Relaxed structures from a DFT study of Co on W's site beside an adatom of H in free-standing monolayer 2H-WSe2

They can include metastable forms and reference structures, such as a clean host or a free molecule. Learned potentials proposed many of the starting structures, and made any amorphous part.

A slab (CoHSe72W35, charge +2), relaxed in r2SCAN+rVV10:
109
Lattice="19.7951 0 0 -9.8975 17.143 0 0 0 19" pbc="T T F"
Se 0.019 1.928 7.183
Se 3.329 1.922 7.161
Se 6.62 1.911 7.189
Se 9.909 1.908 7.211
Se 13.206 1.897 7.247
Se 14.844 4.741 7.225
Se -1.654 4.763 7.197
Se 1.661 4.796 7.169
Se 4.965 4.777 7.189
Se 8.26 4.769 7.206
Se 11.552 4.759 7.221
Se -3.307 7.611 7.211
Se -0.002 7.627 7.198
Se 3.307 7.63 7.202
Se 6.607 7.628 7.211
Se 9.897 7.625 7.221
Se 13.191 7.616 7.215
Se -4.959 10.473 7.211
Se -1.651 10.475 7.205
Se 1.654 10.482 7.214
Se 4.953 10.483 7.234
Se 8.246 10.488 7.247
Se 11.528 10.485 7.225
Se -6.6 13.329 7.198
Se -3.293 13.327 7.198
Se 0.007 13.334 7.214
Se -8.217 16.196 7.183
Se -4.913 16.183 7.168
Se -1.636 16.192 7.202
Se 1.658 16.191 7.234
Se 16.5 1.836 7.278
Se 3.309 13.339 7.257
Se 6.591 13.347 7.286
Se 9.84 13.371 7.278
Se 4.956 16.177 7.286
Se 8.358 16.254 7.585
Co 0.315 0.181 8.689
W 3.338 0.001 8.821
W 1.669 2.89 8.821
W 4.962 2.865 8.847
W 6.602 0.007 8.857
W 9.893 0.008 8.883
W 13.185 -0.001 8.923
W -1.649 2.877 8.878
W 8.253 2.86 8.87
W 11.544 2.856 8.894
W 14.855 2.853 8.917
W 0.007 5.714 8.857
W 3.307 5.714 8.857
W 6.604 5.717 8.87
W 9.901 5.716 8.883
W 13.2 5.714 8.888
W 16.494 5.701 8.879
W -1.652 8.569 8.87
W 1.649 8.568 8.871
W 4.953 8.564 8.883
W 8.246 8.57 8.894
W 11.548 8.574 8.888
W 14.84 8.568 8.878
W -3.302 11.427 8.87
W -0.004 11.426 8.878
W 3.292 11.418 8.901
W 6.591 11.419 8.923
W 9.898 11.438 8.917
W 13.185 11.434 8.879
W -8.231 14.278 8.878
W -4.945 14.292 8.857
W -1.652 14.286 8.871
W 1.637 14.285 8.901
W 8.186 14.213 9.031
W 4.941 14.281 8.959
W 6.504 17.126 9.031
Se 0.017 1.818 10.402
Se -8.314 16.249 10.402
Se 3.303 1.907 10.495
Se 6.596 1.909 10.527
Se -1.63 4.776 10.541
Se 1.656 4.758 10.521
Se 4.951 4.758 10.527
Se 8.247 4.761 10.542
Se -3.298 7.616 10.54
Se -0.001 7.614 10.532
Se 3.295 7.606 10.537
Se -4.95 10.479 10.54
Se -1.657 10.472 10.539
Se -6.576 13.344 10.541
Se -3.304 13.335 10.532
Se -4.949 16.198 10.522
Se -1.663 16.193 10.537
Se 9.885 1.91 10.553
Se 13.182 1.919 10.577
Se 16.512 1.932 10.607
Se 11.545 4.767 10.554
Se 14.848 4.774 10.563
Se 6.596 7.606 10.553
Se 9.901 7.614 10.555
Se 13.199 7.621 10.553
Se 4.929 10.444 10.569
Se 1.633 10.46 10.551
Se 8.253 10.457 10.577
Se 11.559 10.471 10.563
Se -0.022 13.327 10.552
Se 3.258 13.31 10.584
Se 6.531 13.253 10.649
Se 9.929 13.334 10.607
Se 1.612 16.19 10.569
Se 4.845 16.172 10.65
Se 8.13 16.123 10.814
H 7.201 15.586 11.839

A slab (CoHSe72W35, charge +2), relaxed in r2SCAN+rVV10:
109
Lattice="19.7951 0 0 -9.8975 17.143 0 0 0 19" pbc="T T F"
Se -0.023 1.933 7.622
Se 9.882 1.909 7.641
Se 13.171 1.913 7.616
Se 16.461 1.925 7.59
Se -1.663 4.799 7.597
Se 1.656 4.761 7.631
Se 11.532 4.771 7.635
Se 14.827 4.78 7.616
Se -3.307 7.633 7.63
Se 0.005 7.626 7.629
Se 3.31 7.609 7.644
Se 6.606 7.616 7.649
Se 13.186 7.631 7.641
Se -1.65 10.481 7.644
Se 1.654 10.474 7.635
Se 4.963 10.473 7.644
Se -0.004 13.333 7.644
Se 3.296 13.327 7.629
Se 6.603 13.33 7.632
Se 1.635 16.191 7.63
Se 4.91 16.184 7.597
Se 8.212 16.197 7.621
Se 3.289 1.821 7.726
Se 6.584 1.895 7.684
Se 4.949 4.734 7.663
Se 8.24 4.759 7.654
Se 9.897 7.628 7.654
Se -4.952 10.485 7.667
Se 8.273 10.491 7.663
Se 11.549 10.494 7.684
Se -6.584 13.35 7.732
Se -3.307 13.338 7.697
Se 9.965 13.385 7.726
Se -4.955 16.171 7.731
Se -1.658 16.19 7.667
Se -8.369 16.262 8.093
Co 19.432 0.209 9.141
W 9.904 0.008 9.312
W 13.189 0.008 9.285
W 16.447 0.004 9.252
W 1.649 2.882 9.317
W 8.249 2.856 9.327
W 11.539 2.862 9.298
W 14.827 2.869 9.274
W 18.118 2.898 9.252
W -0.008 5.713 9.289
W 3.3 5.699 9.314
W 6.594 5.714 9.322
W 9.893 5.718 9.314
W 13.189 5.72 9.299
W 16.486 5.718 9.285
W -1.647 8.568 9.3
W 1.654 8.568 9.301
W 4.957 8.567 9.312
W 8.247 8.576 9.322
W 11.549 8.572 9.327
W 14.843 8.562 9.312
W -3.286 11.414 9.334
W 0.008 11.425 9.309
W 3.305 11.427 9.301
W 6.612 11.436 9.314
W -1.63 14.283 9.334
W 1.654 14.286 9.3
W 4.945 14.294 9.289
W 8.227 14.277 9.317
W 4.936 2.847 9.357
W -6.586 11.417 9.361
W 9.901 11.446 9.357
W -4.932 14.277 9.406
W -3.283 17.14 9.361
W -8.167 14.197 9.494
W -6.48 17.118 9.494
Se -0.027 1.851 10.848
Se 8.28 16.243 10.849
Se 16.482 1.913 10.924
Se 6.615 1.919 11.014
Se 9.911 1.91 10.983
Se 13.195 1.911 10.954
Se -1.662 4.764 10.953
Se 1.629 4.781 10.978
Se 4.946 4.772 10.999
Se 8.251 4.768 10.987
Se 11.547 4.762 10.971
Se 14.841 4.761 10.954
Se -3.294 7.607 10.966
Se 0.001 7.614 10.963
Se 3.299 7.617 10.973
Se 6.597 7.621 10.988
Se 9.895 7.615 10.987
Se 13.199 7.606 10.983
Se -4.923 10.436 11.002
Se -1.627 10.457 10.983
Se 1.66 10.471 10.971
Se 4.951 10.479 10.973
Se 8.238 10.474 10.999
Se 11.544 10.456 11.014
Se -3.243 13.302 11.02
Se 0.029 13.324 10.983
Se 3.305 13.335 10.963
Se 6.572 13.343 10.977
Se -1.601 16.189 11.002
Se 1.663 16.193 10.966
Se 4.94 16.201 10.952
Se 3.275 1.925 11.056
Se -6.505 13.227 11.108
Se 9.868 13.345 11.056
Se -4.809 16.163 11.108
H -9.128 16.701 11.166
Se -7.869 15.973 11.41

A slab (CoHSe72W35, charge +2, net moment 2 μB), relaxed in r2SCAN+rVV10:
109
Lattice="19.7951 0 0 -9.8975 17.143 0 0 0 19" pbc="T T F"
Se 0.027 2.001 7.141
Se 3.32 1.923 7.175
Se 6.618 1.904 7.201
Se 9.912 1.901 7.226
Se 11.56 4.75 7.231
Se 14.85 4.735 7.235
Se -1.652 4.781 7.211
Se 1.671 4.829 7.167
Se 4.964 4.779 7.195
Se 8.263 4.764 7.215
Se -3.304 7.618 7.22
Se -0.004 7.644 7.205
Se 3.309 7.646 7.208
Se 6.609 7.623 7.225
Se 9.899 7.615 7.232
Se 13.198 7.611 7.226
Se -4.962 10.474 7.225
Se -1.653 10.486 7.217
Se 1.655 10.49 7.228
Se 4.951 10.485 7.245
Se 11.533 10.47 7.244
Se -6.608 13.33 7.208
Se -3.302 13.332 7.218
Se 0.004 13.338 7.23
Se -8.257 16.192 7.217
Se -4.935 16.183 7.181
Se -1.641 16.193 7.216
Se 1.664 16.186 7.247
Se 16.516 1.829 7.284
Se 13.217 1.89 7.256
Se 8.24 10.475 7.255
Se 3.314 13.343 7.268
Se 6.604 13.34 7.302
Se 9.843 13.327 7.288
Se 4.972 16.173 7.306
Se 8.416 16.257 7.637
Co 0.36 0.341 8.707
W 1.65 2.927 8.821
W -6.58 17.138 8.833
W 9.896 0 8.896
W 11.553 2.85 8.905
W 14.869 2.845 8.924
W -1.624 2.878 8.877
W 4.962 2.868 8.853
W 8.254 2.86 8.881
W 0.02 5.733 8.863
W 3.311 5.733 8.864
W 6.604 5.708 8.88
W 9.907 5.706 8.894
W 13.205 5.709 8.898
W 16.494 5.711 8.889
W -1.653 8.581 8.882
W 1.648 8.575 8.882
W 4.952 8.566 8.894
W 8.249 8.564 8.906
W 11.551 8.556 8.9
W 14.846 8.567 8.892
W -6.604 11.437 8.895
W -3.307 11.426 8.885
W -0.005 11.43 8.892
W 3.293 11.426 8.915
W 6.588 11.405 8.937
W 9.89 11.407 8.933
W 11.538 14.223 8.897
W -4.959 14.298 8.875
W -1.655 14.294 8.886
W 1.64 14.282 8.915
W -3.309 17.141 8.87
W 3.292 17.14 8.936
W 4.946 14.271 8.973
W 6.538 17.117 9.037
W 8.209 14.183 9.052
Se 0.039 1.879 10.438
Se -8.366 16.248 10.396
Se 3.291 1.915 10.491
Se 6.592 1.906 10.534
Se -1.623 4.783 10.54
Se 1.665 4.782 10.532
Se 4.948 4.758 10.535
Se -0.002 7.625 10.544
Se 3.296 7.617 10.55
Se -3.311 13.34 10.544
Se -4.974 16.203 10.538
Se 9.888 1.905 10.562
Se 13.195 1.915 10.589
Se 16.534 1.927 10.607
Se 8.249 4.757 10.553
Se 11.553 4.758 10.566
Se 14.855 4.766 10.571
Se -3.293 7.62 10.555
Se 6.597 7.599 10.561
Se 9.902 7.603 10.567
Se 13.206 7.613 10.566
Se 4.926 10.442 10.583
Se 8.245 10.44 10.597
Se -4.952 10.476 10.557
Se -1.658 10.48 10.555
Se 1.634 10.466 10.564
Se 11.564 10.453 10.574
Se -6.584 13.345 10.566
Se -0.024 13.33 10.565
Se 3.263 13.313 10.601
Se 9.936 13.284 10.632
Se -1.668 16.197 10.552
Se 1.619 16.187 10.583
Se 6.539 13.242 10.667
Se 4.866 16.172 10.654
Se 8.167 16.109 10.811
H 7.25 15.6 11.859

A slab (CoHSe72W35, charge +2, net moment 2 μB), relaxed in r2SCAN+rVV10:
109
Lattice="19.7951 0 0 -9.8975 17.143 0 0 0 19" pbc="T T F"
Se 13.173 1.907 7.633
Se 16.472 1.928 7.609
Se -0.032 1.998 7.589
Se -1.672 4.831 7.601
Se 1.654 4.776 7.65
Se 11.529 4.767 7.647
Se 14.828 4.782 7.626
Se -3.308 7.648 7.639
Se 0.008 7.642 7.639
Se 6.613 13.332 7.646
Se 1.641 16.194 7.647
Se 4.935 16.186 7.616
Se 3.273 1.815 7.735
Se 6.574 1.889 7.697
Se 9.88 1.903 7.659
Se 4.943 4.728 7.676
Se 8.232 4.751 7.667
Se 3.306 7.616 7.656
Se 6.599 7.611 7.664
Se 9.895 7.618 7.668
Se 13.184 7.627 7.657
Se -4.948 10.486 7.679
Se -1.65 10.49 7.66
Se 1.658 10.486 7.65
Se 4.967 10.474 7.661
Se 8.267 10.477 7.685
Se 11.555 10.481 7.694
Se -6.598 13.344 7.748
Se -3.31 13.343 7.71
Se 0 13.337 7.663
Se 3.306 13.333 7.653
Se 9.962 13.341 7.741
Se -1.663 16.186 7.683
Se 8.257 16.196 7.665
Se -4.971 16.168 7.755
Se -8.424 16.263 8.135
Co 19.407 0.358 9.165
W 9.902 0.001 9.329
W 13.204 0.001 9.302
W 16.469 0.004 9.271
W -1.659 2.935 9.258
W 1.622 2.878 9.321
W 8.242 2.85 9.342
W 11.538 2.863 9.313
W 14.828 2.872 9.286
W -3.314 5.738 9.295
W -0.019 5.733 9.299
W 3.302 5.71 9.327
W 6.588 5.709 9.336
W 9.887 5.707 9.328
W 13.189 5.712 9.311
W -1.646 8.575 9.313
W 1.655 8.581 9.316
W 4.951 8.566 9.328
W 8.245 8.559 9.338
W 11.546 8.566 9.342
W 14.845 8.565 9.325
W -3.287 11.422 9.35
W 0.01 11.429 9.325
W 3.311 11.427 9.32
W 6.606 11.44 9.334
W 8.254 14.223 9.341
W 1.658 14.295 9.319
W 4.962 14.3 9.311
W 4.922 2.839 9.368
W -6.581 11.403 9.376
W 9.909 11.413 9.376
W -4.939 14.266 9.422
W -1.632 14.282 9.351
W -3.286 17.139 9.377
W 11.607 14.174 9.516
W -6.52 17.11 9.5
Se -0.05 1.909 10.889
Se 16.493 1.924 10.928
Se 8.333 16.242 10.85
Se 6.602 1.915 11.029
Se 9.908 1.906 10.996
Se 13.199 1.909 10.966
Se -1.67 4.791 10.967
Se 1.623 4.788 10.979
Se 4.939 4.764 11.01
Se 8.242 4.76 11.002
Se 11.545 4.76 10.986
Se 14.844 4.763 10.966
Se -3.295 7.619 10.982
Se 0.003 7.626 10.978
Se 3.294 7.621 10.991
Se 6.59 7.613 11.003
Se 9.894 7.604 11.003
Se 13.199 7.6 10.993
Se -4.919 10.436 11.018
Se 11.553 10.44 11.036
Se -1.628 10.463 10.998
Se 1.662 10.479 10.989
Se 4.953 10.476 10.993
Se 8.233 10.456 11.013
Se -3.248 13.306 11.039
Se 0.031 13.328 11
Se 3.312 13.341 10.978
Se 6.581 13.345 11.008
Se -1.609 16.187 11.019
Se 1.67 16.198 10.985
Se 4.967 16.207 10.973
Se 3.255 1.92 11.059
Se -6.513 13.217 11.126
Se 9.862 13.292 11.081
Se -4.834 16.164 11.111
H -9.174 16.684 11.133
Se -7.914 15.964 11.411

A slab (CoHSe72W35, net moment 2 μB), relaxed in r2SCAN+rVV10:
109
Lattice="19.7951 0 0 -9.8975 17.143 0 0 0 19" pbc="T T F"
Se 3.314 1.912 7.175
Se 6.614 1.904 7.203
Se 9.908 1.903 7.229
Se -0.001 1.961 7.182
Se 14.843 4.747 7.246
Se -1.66 4.78 7.207
Se 1.657 4.808 7.176
Se 4.957 4.775 7.203
Se 8.255 4.765 7.222
Se 11.55 4.757 7.238
Se -3.305 7.618 7.228
Se -0.001 7.634 7.217
Se 3.305 7.637 7.218
Se 6.603 7.628 7.229
Se 9.896 7.622 7.238
Se 13.193 7.616 7.235
Se -4.951 10.47 7.228
Se -1.646 10.477 7.224
Se 1.657 10.487 7.233
Se 4.954 10.489 7.249
Se 11.534 10.479 7.246
Se -6.588 13.314 7.207
Se -3.286 13.323 7.218
Se 0.014 13.333 7.233
Se -8.199 16.16 7.183
Se -4.904 16.172 7.175
Se -1.63 16.186 7.218
Se 1.664 16.187 7.25
Se 13.2 1.893 7.263
Se 16.482 1.855 7.288
Se 8.24 10.484 7.263
Se 3.32 13.344 7.276
Se 9.848 13.344 7.287
Se 6.608 13.36 7.302
Se 4.977 16.185 7.302
Se 8.441 16.302 7.645
Co 0.455 0.262 8.69
W 1.65 2.908 8.822
W -6.553 17.116 8.823
W 9.896 0 8.898
W 4.954 2.86 8.852
W 8.248 2.855 8.882
W 11.541 2.856 8.909
W 14.84 2.857 8.931
W 18.105 2.9 8.886
W -3.296 5.717 8.896
W 0.007 5.719 8.87
W 3.3 5.72 8.869
W 6.598 5.714 8.882
W 9.897 5.713 8.897
W 13.195 5.715 8.904
W -1.652 8.574 8.888
W 1.651 8.576 8.887
W 4.949 8.569 8.898
W 8.245 8.566 8.909
W 11.547 8.568 8.904
W 14.845 8.57 8.896
W -6.593 11.429 8.896
W -3.298 11.424 8.888
W 0 11.428 8.896
W 3.296 11.422 8.918
W 6.586 11.422 8.938
W 9.895 11.422 8.931
W 11.564 14.227 8.886
W -4.94 14.289 8.87
W -1.645 14.284 8.887
W 1.643 14.285 8.918
W -3.293 17.139 8.869
W 3.288 17.135 8.938
W 16.414 0.008 9.041
W 8.216 14.209 9.041
W 4.95 14.286 8.973
Se 0.003 1.827 10.4
Se -8.313 16.231 10.4
Se 3.286 1.896 10.486
Se 6.586 1.903 10.532
Se 1.652 4.757 10.533
Se 4.942 4.75 10.532
Se 0.002 7.616 10.545
Se 3.294 7.608 10.55
Se -3.3 13.335 10.545
Se -4.951 16.194 10.533
Se -1.661 16.19 10.55
Se 9.882 1.905 10.562
Se 13.177 1.913 10.59
Se 16.499 1.956 10.618
Se -1.63 4.782 10.559
Se 8.24 4.756 10.551
Se 11.541 4.765 10.568
Se 14.846 4.779 10.574
Se -3.296 7.622 10.559
Se 6.592 7.604 10.562
Se 9.898 7.611 10.568
Se 13.199 7.619 10.567
Se 4.932 10.449 10.584
Se -4.944 10.476 10.559
Se -1.652 10.474 10.557
Se 1.638 10.465 10.567
Se 8.246 10.453 10.59
Se 11.563 10.465 10.574
Se -6.57 13.339 10.558
Se -0.015 13.327 10.567
Se 3.27 13.316 10.597
Se 9.943 13.309 10.618
Se 1.618 16.188 10.584
Se 6.55 13.266 10.661
Se 4.867 16.18 10.662
Se 8.183 16.152 10.785
H 7.265 15.621 11.825

A slab (CoHSe72W35), relaxed in r2SCAN+rVV10:
109
Lattice="19.7951 0 0 -9.8975 17.143 0 0 0 19" pbc="T T F"
Se 3.311 1.916 7.212
Se 6.61 1.9 7.239
Se 0.03 2.054 7.154
Se -1.652 4.798 7.242
Se 4.964 4.775 7.228
Se 1.674 4.852 7.195
Se -0.002 7.658 7.236
Se 3.311 7.652 7.242
Se -4.957 16.184 7.224
Se 16.532 1.825 7.313
Se 9.915 1.895 7.26
Se 13.227 1.884 7.29
Se 11.563 4.744 7.267
Se 14.861 4.733 7.267
Se 8.262 4.753 7.252
Se -3.304 7.628 7.255
Se 6.606 7.617 7.257
Se 9.904 7.604 7.265
Se 13.203 7.603 7.265
Se -4.962 10.478 7.261
Se -1.656 10.493 7.255
Se 1.653 10.499 7.261
Se 4.953 10.485 7.272
Se 8.238 10.455 7.291
Se 11.54 10.458 7.283
Se -6.629 13.332 7.251
Se -3.314 13.338 7.26
Se 0.004 13.343 7.264
Se 3.321 13.342 7.302
Se 6.622 13.339 7.336
Se 9.847 13.281 7.303
Se -8.309 16.196 7.284
Se -1.65 16.19 7.257
Se 1.668 16.186 7.282
Se 4.994 16.17 7.334
Se 8.475 16.254 7.686
Co 0.345 0.425 8.738
W 1.657 2.957 8.847
W 8.255 2.847 8.914
W 11.559 2.843 8.936
W -1.61 2.893 8.9
W 4.953 2.868 8.886
W -3.297 5.721 8.921
W 3.315 5.739 8.894
W 6.602 5.706 8.911
W 9.907 5.699 8.926
W 13.214 5.697 8.93
W 0.02 5.752 8.892
W 8.251 8.543 8.937
W 11.554 8.544 8.934
W -4.948 8.571 8.926
W -1.65 8.585 8.915
W 1.65 8.586 8.913
W 4.952 8.571 8.924
W -6.599 11.433 8.933
W -3.311 11.431 8.922
W -0.006 11.438 8.926
W 3.299 11.421 8.944
W 11.487 14.183 8.939
W -4.975 14.3 8.913
W -1.657 14.288 8.922
W 1.645 14.282 8.946
W -6.605 17.132 8.875
W -3.319 17.141 8.907
W -0.002 17.141 8.929
W 14.88 2.843 8.952
W 6.582 11.401 8.965
W 9.889 11.388 8.966
W 4.956 14.27 8.999
W 3.307 17.131 8.964
W 8.263 14.152 9.075
W 6.577 17.104 9.053
Se -8.434 16.259 10.402
Se 0.052 1.928 10.471
Se 3.279 1.917 10.522
Se 6.583 1.905 10.565
Se 9.894 1.9 10.593
Se 13.209 1.907 10.613
Se 16.555 1.918 10.622
Se 8.248 4.748 10.581
Se -1.62 4.793 10.566
Se 1.666 4.804 10.562
Se 4.947 4.757 10.565
Se 11.557 4.751 10.594
Se 14.867 4.759 10.601
Se -3.292 7.626 10.586
Se 0.003 7.636 10.575
Se 3.298 7.623 10.577
Se 6.593 7.594 10.59
Se 9.905 7.592 10.599
Se 13.21 7.602 10.595
Se 4.93 10.444 10.614
Se 8.238 10.423 10.622
Se 11.568 10.439 10.604
Se -4.951 10.477 10.594
Se -1.658 10.484 10.586
Se 1.636 10.474 10.593
Se -6.605 13.346 10.602
Se -3.32 13.344 10.578
Se -0.02 13.335 10.598
Se 3.274 13.313 10.625
Se -4.993 16.205 10.573
Se -1.673 16.195 10.581
Se 1.629 16.187 10.609
Se 6.558 13.243 10.685
Se 9.937 13.235 10.684
Se 4.895 16.171 10.674
Se 8.209 16.092 10.821
H 7.265 15.579 11.846

A slab (CoHSe72W35, net moment 2 μB), relaxed in r2SCAN+rVV10:
109
Lattice="19.7951 0 0 -9.8975 17.143 0 0 0 19" pbc="T T F"
Se 13.176 1.906 7.64
Se 16.475 1.917 7.615
Se -0.004 1.96 7.639
Se -1.659 4.809 7.616
Se 14.835 4.778 7.64
Se 4.903 16.175 7.616
Se 8.198 16.167 7.639
Se 3.306 1.84 7.748
Se 6.59 1.89 7.709
Se 9.883 1.904 7.668
Se 4.95 4.74 7.692
Se 1.661 4.775 7.652
Se 8.242 4.758 7.679
Se 11.536 4.768 7.66
Se -3.305 7.639 7.654
Se 0.004 7.631 7.657
Se 3.308 7.616 7.669
Se 6.604 7.616 7.677
Se 9.898 7.626 7.679
Se 13.19 7.632 7.668
Se -4.952 10.491 7.691
Se -1.654 10.487 7.671
Se 1.65 10.476 7.662
Se 4.956 10.47 7.669
Se 8.267 10.485 7.692
Se 11.556 10.491 7.709
Se -3.318 13.344 7.724
Se -0.011 13.332 7.67
Se 3.29 13.324 7.657
Se 6.593 13.317 7.652
Se 9.957 13.359 7.748
Se -1.664 16.186 7.691
Se 1.63 16.186 7.654
Se -6.603 13.363 7.758
Se -4.976 16.179 7.757
Se -8.455 16.31 8.156
Co 19.306 0.282 9.158
W 9.901 0 9.336
W -1.662 2.915 9.267
W 1.687 2.905 9.338
W 11.543 2.858 9.319
W 14.835 2.864 9.291
W -3.303 5.724 9.306
W -0.008 5.718 9.312
W 3.296 5.715 9.34
W 6.599 5.714 9.346
W 9.896 5.715 9.336
W 13.194 5.717 9.32
W -4.947 8.569 9.336
W -1.649 8.575 9.325
W 1.654 8.573 9.327
W 4.952 8.57 9.337
W 8.248 8.571 9.346
W 0.004 11.426 9.334
W 3.3 11.424 9.327
W 6.596 11.431 9.34
W 8.226 14.229 9.338
W 1.647 14.284 9.324
W 4.941 14.29 9.312
W 3.289 17.141 9.306
W 6.542 17.125 9.268
W 4.952 2.852 9.381
W 8.252 2.856 9.35
W 11.55 8.568 9.35
W -6.58 11.419 9.385
W -3.29 11.418 9.359
W 9.903 11.428 9.381
W -4.941 14.282 9.429
W -1.636 14.283 9.359
W -3.282 17.132 9.385
W -8.195 14.202 9.513
W -6.499 17.138 9.513
Se -0.016 1.864 10.862
Se 16.495 1.905 10.931
Se 8.275 16.225 10.862
Se 6.621 1.913 11.036
Se 9.913 1.906 11.001
Se 13.203 1.906 10.97
Se -1.659 4.765 10.975
Se 1.629 4.789 11.006
Se 4.949 4.779 11.019
Se 8.254 4.766 11.009
Se 11.553 4.758 10.989
Se 14.848 4.755 10.97
Se -3.293 7.609 10.988
Se -0.001 7.617 10.984
Se 3.297 7.623 11
Se 6.596 7.62 11.009
Se 9.897 7.612 11.009
Se 13.203 7.604 11.001
Se -4.924 10.442 11.026
Se -1.631 10.462 11.006
Se 1.655 10.473 10.996
Se 4.944 10.476 11
Se 8.233 10.467 11.019
Se 11.551 10.452 11.036
Se -3.256 13.308 11.042
Se 0.022 13.325 11.006
Se 3.3 13.335 10.984
Se 6.565 13.337 11.005
Se -1.607 16.186 11.026
Se 1.661 16.19 10.988
Se 4.941 16.197 10.975
H -9.197 16.745 11.037
Se 3.292 1.951 11.073
Se -6.524 13.242 11.128
Se 9.854 13.316 11.073
Se -4.832 16.172 11.128
Se -7.951 16.019 11.385

A slab (CoHSe72W35, net moment 4 μB), relaxed in r2SCAN+rVV10:
109
Lattice="19.7951 0 0 -9.8975 17.143 0 0 0 19" pbc="T T F"
Se 3.345 1.931 7.158
Se 6.627 1.909 7.207
Se 9.912 1.904 7.231
Se 0.006 1.967 7.176
Se 14.845 4.745 7.246
Se -1.659 4.792 7.192
Se 1.663 4.802 7.186
Se 4.967 4.784 7.206
Se 8.262 4.769 7.222
Se 11.553 4.758 7.24
Se -3.307 7.618 7.232
Se -0.002 7.632 7.22
Se 3.303 7.636 7.216
Se 6.605 7.631 7.231
Se 9.898 7.626 7.24
Se 13.193 7.617 7.234
Se -4.954 10.47 7.232
Se -1.651 10.475 7.223
Se 1.648 10.482 7.234
Se 11.532 10.483 7.246
Se -6.577 13.31 7.192
Se -3.289 13.325 7.22
Se 0.004 13.329 7.234
Se -8.191 16.164 7.177
Se -4.907 16.181 7.186
Se -1.633 16.185 7.216
Se 16.494 1.845 7.303
Se 13.202 1.89 7.261
Se 4.943 10.48 7.251
Se 8.238 10.487 7.261
Se 3.3 13.333 7.276
Se 6.571 13.337 7.285
Se 9.845 13.361 7.303
Se 1.65 16.183 7.251
Se 4.938 16.165 7.286
Se 8.359 16.255 7.628
Co 0.511 0.295 8.716
W 3.362 0.032 8.828
W 1.708 2.894 8.828
W 9.889 -0.001 8.899
W -1.66 2.934 8.879
W 4.965 2.866 8.857
W 8.258 2.863 8.885
W 11.546 2.854 8.909
W 14.84 2.855 8.929
W -3.292 5.712 8.897
W -0.004 5.717 8.872
W 3.304 5.729 8.871
W 6.608 5.719 8.885
W 9.9 5.716 8.898
W 13.199 5.717 8.904
W -1.653 8.574 8.89
W 1.651 8.571 8.889
W 4.944 8.564 8.899
W 8.245 8.572 8.909
W 11.551 8.572 8.904
W 14.842 8.569 8.898
W -6.597 11.436 8.897
W -3.298 11.424 8.89
W -0.009 11.423 8.898
W 3.284 11.414 8.919
W 6.575 11.415 8.938
W 9.893 11.423 8.929
W -8.186 14.237 8.879
W -4.949 14.281 8.872
W -1.649 14.286 8.889
W 1.63 14.28 8.919
W -3.284 17.139 8.871
W 3.276 17.129 8.938
W 8.148 14.19 9.03
W 4.928 14.274 8.972
W 6.466 17.104 9.03
Se 0.012 1.837 10.409
Se -8.301 16.235 10.408
Se 3.32 1.917 10.516
Se 6.6 1.907 10.534
Se 1.657 4.755 10.528
Se 4.953 4.762 10.535
Se 0.001 7.614 10.546
Se -3.303 13.336 10.546
Se -4.95 16.2 10.529
Se 9.887 1.907 10.564
Se 13.181 1.911 10.59
Se 16.514 1.938 10.592
Se -1.63 4.788 10.573
Se 8.248 4.761 10.556
Se 11.546 4.765 10.567
Se 14.848 4.774 10.574
Se -3.298 7.62 10.559
Se 3.292 7.608 10.557
Se 6.595 7.608 10.564
Se 9.9 7.616 10.568
Se 13.199 7.62 10.57
Se 4.922 10.441 10.585
Se -4.947 10.476 10.559
Se -1.658 10.471 10.561
Se 1.629 10.46 10.57
Se 8.246 10.459 10.59
Se 11.559 10.472 10.574
Se -6.566 13.337 10.573
Se -0.025 13.323 10.57
Se 3.252 13.306 10.599
Se 9.936 13.332 10.592
Se -1.662 16.19 10.556
Se 1.606 16.185 10.585
Se 6.519 13.247 10.672
Se 8.15 16.134 10.75
Se 4.835 16.164 10.672
H 7.277 15.63 11.842
